compound  symmetry  functional  E_g (PBE0) [eV]
CuCdI3  P-3m1  PBE0  2.85